Calculated properties

Calculations on the aqueous conversion of [Cd(C2H8N2)(OH)(H2O)3]⁺ (octahedral, singlet, ligand bound by 2 amine N) to [Cd(C2H8N2)(OH)(H2O)2]⁺ (trigonal bipyramidal, singlet, ligand bound by 2 amine N) (balanced by liquid water; ligand, in any protonation state: ethylenediamine) with ωB97M-V/SMD//B3LYP-D4 with 12 explicit outer waters and a learned potential's vibrations (remark: not checked against measurements; unsure by about 10 kJ/mol) yield a standard Gibbs energy change (ΔG°, 25 °C) of 21.0 kJ/mol. With HSE, we obtain for a Cd-on-Si substitution (Cd_Si) in zinc blende Ge₀.₅Si₀.₅ (ordered model, charge -2) a Cd-Ge bond length (4 nearest Ge atoms) of 2.50 Å and a harmonic cadmium–germanium stretch constant for the 4 closest germanium atoms of 7.1 eV/Å².